| Crystal | Symmetry | System | Theory | Remark | Net spin on all the C atoms [electrons] | Net spin on all the O atoms [electrons] | Net spin on all the Si atoms [electrons] |
|---|---|---|---|---|---|---|---|
| 4H-silicon carbide | P6_3mc | complex of a vacant Si site and an O interstitial, 4H polytype, charge +1, spin 1/2, on the hexagonal site of Si, about Cs symmetry | PBEsol on HSE06 geometries | a lower, rearranged state exists | 0.86 | 0.05 | 0.09 |